1. GaAlSb2 (P-4m2): PBE direction-averaged hole mass mh (harmonic mean) 0.067 m₀
2. LiGaZr2O6 (lithium gallium zirconium oxide) (P4/mmm): SevenNet-0 (machine-learned potential) cell volume per atom 14 A^3/atom
3. Al8AgCuNi2Pt4 (Imm2), +3% biaxial strain parallel to (001), zero out-of-plane strain: PBE nearest-neighbor distance averaged over all atoms 2.637 Å, d_min(Al–first shell) 2.592 Å, longest Al bond length in the first coordination shell 3.361 Å
4. FeBiP (P21/c): PBE magnetic moment per atom 0.0 Bohr magnetons per atom